Sn(CH3)4 + CH3 → Sn(CH2)(CH3)3 + CH4 (abstraction, gas phase) by ωB97M-V//ωB97X-D3(BJ) → reaction enthalpy ΔH_r (298 K) -9.0 kJ/mol, Gibbs free energy of reaction at 100 °C and 1 bar -18.2 kJ/mol, Gibbs free energy of reaction at 200 °C and 1 bar -20.4 kJ/mol, Gibbs free energy of reaction at 300 °C and 1 bar -22.5 kJ/mol, Gibbs free energy of reaction at 400 °C and 1 bar -24.5 kJ/mol